We ran PBEsol on r2SCAN+rVV10 geometries on a free-standing (001) slab of polar orthorhombic (Pca21) Hf$_{0.5}$Zr$_{0.5}$O$_{2}$ with 3 cation layers (2 H$_{2}$O adsorbed per side and 1 H⁺ moved to the negative side from the positive side for every 26 Å², alternately stacked Hf and Zr planes, polar direction parallel to c) (remark: not checked against measurements) and found that its specific surface energy (mean of both faces, relative to the crystal and free H2O at 0 K) is -0.3 J m-2, its ΔE vs. bulk m-phase (P21/c) and free H$_{2}$O at 0 K is -101.9 meV per cation, its bulk energy of the parent phase with respect to monoclinic P21/c bulk is 55.8 meV per cation and its energy change per cell on H$_{2}$O uptake, relative to the bare film (negative if favourable) is -8.135 eV.

We ran LDA on r2SCAN+rVV10 geometries on an isolated slab with 4 metal-atom layers built from bulk P42/nmc ZrO$_{2}$ in the (110) orientation (indexing cell 3.6 Å × 3.6 Å × 5.2 Å, H$_{2}$O uptake of 2 per 26 Å² per side) (remark: the same calculation in r2SCAN+rVV10 missed its lab check) and found that its specific surface energy (mean of both faces, relative to the crystal and free H2O at 0 K) is -0.6 J m-2.

When a free-standing (011) film of 6 cation layers cut from polar orthorhombic (Pca21) HfO2 (polar axis c, with 1 × (OH⁻ added on the positive face and H⁺ added on the negative face) per 37 Å² cell) is calculated with LDA on r2SCAN+rVV10 geometries (remark: not checked against measurements), the specific surface energy (mean of both faces, relative to the crystal and free H2O at 0 K) is 1.3 J m-2, the ΔE vs. bulk m-phase (P21/c) and free H$_{2}$O at 0 K is 555.2 meV per cation, the bulk energy of the parent phase with respect to monoclinic P21/c bulk is 48.6 meV per cation and the total-energy change per pair of compensating surface charges, relative to the bare film, with H$_{2}$O consumed (negative if favored) is -3.612 eV.